DFT results

Q: What does HSE06 give for Ga₂La₂SSeTe₂ (Pm, No. 6) (remark: doubtful: it includes the strain energy of another functional's geometry)?
A: The mixing energy relative to LaGaTeSe and LaGaTeS in the Pm structure is 3.947 meV atom⁻¹.